DFT results

InGaZnO₄ (amorphous, low density, 5.53 g/cm³), O atom (bonded to 2 In and 1 Zn; 1.69 Å from the defect) at an O vacancy (charge +2; the missing O was bonded to 3 In and 1 Zn; nearest metals In at 2.2 Å, In at 2.4 Å, In at 2.8 Å, In at 3.3 Å and Zn at 3.5 Å) by r²SCAN (remark: such values missed their lab check; a learned potential made the glass; includes a lasting rearrangement of the glass) -> oxygen-17 quadrupolar coupling C_Q 5.26 MHz, asymmetry parameter of the nuclear quadrupole interaction 0.74